Within r2SCAN+rVV10, nitrogen adatom on the clean MgO (100) surface (adsorbate loading of 0.71 per nm²) is found to have a shortest bond length between an N atom of the adsorbate and an Mg atom of the surface of 2.11 Å and a shortest bond length between an N atom of the adsorbate and an O atom of the surface of 1.47 Å.